Simulation summary

substrate-free (0001) slab of 4 cation planes cut from hexagonal La<sub>2</sub>O<sub>3</sub> (space group P-3m1), indexed on a 3.9 × 3.9 × 6.1 Å cell, 2×2 cell, with 3 HF taken up on each face per 53 Å² cell; r²SCAN+rVV10 (remark: not checked against measurements; the film left that phase as it relaxed, and what it became depends on the search; the phase may yet survive in DFT); slab energy in excess of the bulk crystal and free HF at 0 K, divided by the total area of both surfaces -1.117 J m-2; energy relative to bulk hexagonal (P-3m1) phase and free HF at 0 K -465.5 meV per cation; reaction energy per HF taken up by the bare film (negative if exothermic) -2.323 eV
unmodified nickel (111), ordered monolayer of the thiol C6H6S (R-SH → RS* + ½ H2, R = phenyl), 3.21 molecules per nm², 1 per cell; rev-vdW-DF2 (remark: not checked against measurements; a ring has leant over, and binds through its carbons); monolayer formation energy per molecule from the uncoated substrate and the vapor (negative values favorable) -2.08 eV; energy change per unit area on reaction of the gas with the uncoated surface (negative if energy is released) -6.7 eV/nm²
AlGa<sub>3</sub>P<sub>4</sub> in No. 215, Si-on-P substitution, an ordered alloy, with the pure elements as reservoirs; DFT-HSE06 (remark: not converged with the cell's size; not checked against measurements); formation energy (charge 0, Fermi level at VBM) 2.70 eV
Ni3Si in Pm-3m, Pd migration by the vacancy mechanism, on Ni's site, paired with a vacancy of Ni; optB86b-vdW on r²SCAN geometries (remark: not checked against measurements); binding energy of the solute–vacancy pair (positive values mean binding) 0.20 eV
single Mg adatom at a close-packed step on vicinal V(110); transition-state theory on RPBE with PBEsol's prefactor (remark: the same calculation in r2SCAN+rVV10 missed its lab check on barriers); interlayer mass-transport rate per path, hopping mechanism, downward, at 25 °C 1.0 s⁻¹; interlayer mass-transport rate per path, hopping mechanism, downward, at 100 °C 320 s⁻¹; interlayer mass-transport rate per path, hopping mechanism, downward, at 250 °C 220000 s⁻¹; interlayer mass-transport rate per path, hopping mechanism, downward, at 400 °C 8.4e+06 s⁻¹
the reaction CH3CH2OH* → CH2CH2OH* + H* on Mo(110) precovered with 10.7 O per nm², 1.12 nm² cell; harmonic transition-state theory on optB88-vdW//rev-vdW-DF2 (remark: the same calculation in rev-vdW-DF2 missed its lab check on clean surfaces' barriers; the layer has a lower arrangement that the search missed; the layer rearranges into a higher form than its reference, and a lower one may exist); log10 k<sub>fwd</sub> (s⁻¹) at 200 °C 1.3; log10 k<sub>fwd</sub> (s⁻¹) at 300 °C 3.1; log10 k<sub>fwd</sub> (s⁻¹) at 400 °C 4.4
reconstructed variant of F-bearing amorphous SiO<sub>2</sub>, one impact of a neutral 35 eV Ar atom, incident along the normal, aimed at a point 0.1 Å from the highest atom, which is F, on a line that passes 0.10 Å from F 0.8 Å above the top and 1.02 Å from Si 0.4 Å below the top, slab at 0 K; r²SCAN molecular dynamics (remark: the slab is thin for this impact; one trajectory, not a mean; a learned potential made the glass); max. Ar depth relative to the highest host atom (positive below, negative above) 3.77 Å
Rh in No. 225, interstitial helium atom at the 1/2⟨110⟩ edge dislocation, Burgers vector 1/2⟨110⟩, line along ⟨112⟩, glide plane (111), one defect per 9.3 Å of line; RPBE on PBEsol geometries (remark: the same calculation in r2SCAN missed its lab check in other metals); binding energy to the dislocation (positive = attractive) 1.75 eV
O-site Cl in amorphous Ga-Zn mixed oxide ([Ga]:[Zn] = 2:1), Fermi level at the conduction band minimum, against ½Cl2 and ½O2; HSE06 (relaxed in HSE06) (remark: a learned potential made the glass; not checked against measurements); formation energy spread (1σ) over sites at charge +1 0.55 eV
Ru(CH2CHCHCH2)(PhEt) adsorbed on Ru(0001) precovered with 10.1 H per nm², 1.59 nm² cell, PhEt: ethylbenzene; r²SCAN+rVV10//rev-vdW-DF2 (remark: the same calculation in rev-vdW-DF2 missed its lab check on clean surfaces; an adsorbate's ring lies on the surface, and has nearly left its metal; a bond is so stretched that an adsorbate may be little more than its pieces; the search may have missed a lower arrangement of the layer); change in E<sub>ads</sub> with respect to the pristine surface (positive = less strongly bound) 0.72 eV
zinc-blende GaP in F-43m, Ti on Ga's site, charge 0, spin 1/2, about D2 symmetry, nucleus: Ti with 4 P at 2.42 to 2.43 Å, part of the defect and with the most spin; DFT-HSE06 (remark: transition-metal guests' couplings missed their lab check; the orbital term is left out, and may be large); dipolar hyperfine constant T for ⁴⁷Ti (A∥ = a<sub>iso</sub> + 2T) 13.4 MHz
amorphous 2:3:1 indium-gallium-zinc oxide, O atom (bonded to 1 In, 1 Ga and 1 Zn at 1.83 to 2.18 Å), defect-free, quenched sample 6; DFT-r2SCAN (remark: such values missed their lab check; a learned potential made the glass); ¹⁷O quadrupole coupling C_Q (eQV_zz/h) 5.95 MHz; EFG asymmetry parameter η 0.33
Al3Sc in Pm-3m, L12 structure, in compression along [100], other stresses relaxed; DFT-r2SCAN; stiffness of the softest long-wavelength acoustic mode at 11% compressive strain 9.3 GPa
the gas-phase ligand exchange TaH3Br2 + SiH4 → TaH4Br + SiH3Br; ωB97X-D3(BJ); length of the reacting Ta–Br bond in the first reactant 2.40 Å; Mayer bond order of the first reactant's reacting tantalum–bromine bond 1.21; Hirshfeld stockholder charge of the first reactant's tantalum atom 0.46 e; separation between the Si and H atoms of the second reactant's reacting bond 1.48 Å; Mayer bond order of the reacting Si-H bond in the second reactant 0.96; charge on the silicon centre in the second reactant by Hirshfeld partitioning 0.29 e
(0001) surface of β-Si<sub>3</sub>N<sub>4</sub> terminated by F (6.0 nm⁻²) and NH (6.0 nm⁻²), etch step (*N)2(*NH)SiF + CF4(g) → (*N)2SiF2 + *NH(CF3) (CF4 breaking the Si-N back bond (to *NH)), 1.50 nm² cell; HSE06-D3(BJ)//r²SCAN+rVV10 with a CCSD(T) cluster correction (remark: not checked against measurements); ΔE<sub>ads</sub> prior to reaction (< 0 when bound) -0.18 eV; E(product) − E(separated reactants) 2.88 eV
breaking of the Ge-O bond in a cluster model of SiGe, Ge(SiH<sub>3</sub>)<sub>3</sub>-OH, by aqueous H<sub>2</sub>O<sub>2</sub> along a pathway that preserves the latter's O-O bond, 3 further explicit waters, etchant at 1 mol/L, direct path with no adduct; LC-ωPBE-D3(BJ)/SMD//B3LYP-D4 (remark: this method missed its lab check); relative Gibbs energy of the pre-reactive complex (25 °C, separated reactants as zero) 21.1 kJ mol⁻¹; ΔG‡ relative to separated reactants (Ge-O forming, Ge-O breaking, 4 H transfers, 25 °C) 101.8 kJ mol⁻¹; ΔG of the product complex vs. separated reactants (25 °C) 20.1 kJ mol⁻¹
amorphous Ga-Zn oxide (Ga:Zn = 1:5), Zn atom (bonded to 4 O; to 5 O without the defect; 2.79 Å from the defect) at interstitial H (charge +1; as a hydroxyl; nearest metals Zn at 2.4 Å, Zn at 2.4 Å, Zn at 2.5 Å, Zn at 2.6 Å and Zn at 2.8 Å); DFT-r2SCAN (remark: not checked against measurements; a learned potential made the glass; includes a lasting rearrangement of the glass; without the cell's charged background, about 0.2 eV higher per unit of positive charge; with the core hole its sign may differ); ΔE<sub>B</sub>(Zn 1s, initial state) with respect to the pristine-film Zn average -0.16 eV; Zn 1s binding energy shift without final-state effects, relative to the same atom in the absence of the defect -0.04 eV
alpha-quartz GeO<sub>2</sub> in No. 152, Si in an interstitial position; DD-RSH-CAM (remark: a lower state may be missing; the host's gap may be too wide; the guest may have taken a host atom's site; this method missed its lab check); (+4/+2) charge transition level above the VBM 3.08 eV
lone Nb atom on a substrate-free pristine 1T-HfSe<sub>2</sub> single layer, at the transition state for passing through; r²SCAN+rVV10; d<sub>⊥</sub> from the sheet mid-plane 0.32 Å; Nb Bader charge 1.17 e; shortest Nb–Se interatomic distance 2.45 Å; shortest Nb–Hf interatomic distance 2.76 Å; sheet deformation energy 5.59 eV
beta-Ga2O3 in C2/m, Au on Ga's site, charge -1, spin 1/2, on the Ga site with 6 O at a mean 2.00 Å, about C1 symmetry, nucleus: Au with 5 O at 2.09 to 2.42 Å, part of the defect and with the most spin; DD-PBE0 on HSE06 geometries (remark: transition-metal guests' couplings missed their lab check; the orbital term is left out, and may be large); isotropic HFCC of gold-197 -196 MHz; gold-197 anisotropic hf parameter b (A∥ = a + 2b) -26.9 MHz
α-Al2O3 in R-3c, Pd on Al's site, charge -2, spin 1/2, about C1 symmetry, nucleus: Al with 6 O at 1.82 to 2.07 Å, 2.8 Å from the atom with the most spin; DFT-HSE06; quadrupole coupling constant C<sub>Q</sub>(²⁷Al) -3.34 MHz; EFG asymmetry parameter η 0.59; Voronoi spin population of the atom -0.001 electrons; PAW-sphere p spin population of the atom -0.001 electrons
pyridine on the bare GaSb(110) surface, coverage 0.63 per nm², intact; r²SCAN+rVV10 in VASP (remark: this method missed its lab check); adsorption energy (negative if bound) -1.32 eV
NbC in No. 225, vacancy-mediated migration of Pd, on C's site, paired with a vacancy of C; RPBE on r²SCAN geometries (remark: the same calculation in r2SCAN missed its lab check; the ideal crystal is unstable in this method); Q at fixed vacancy concentration 2.80 eV
amorphous TiSi2O6, one NO molecule, at one cell's bottleneck, in a ring of 3 Ti, 3 Si and 6 O atoms, centred 2.16 Å from the nearest atom of the undisturbed glass, closest contact N to O 2.32 Å; rev-vdW-DF2 on r²SCAN+rVV10 geometries (remark: not checked against measurements; a learned potential made the glass; the search can miss sites where the gas takes an electron or reacts); overall permeation barrier along the optimal minimum-energy path (MEP) through the glass, referenced to the isolated gas species 0.82 eV; overall diffusion barrier along the optimal minimum-energy path (MEP) through the glass, referenced to the lowest-energy site 1.17 eV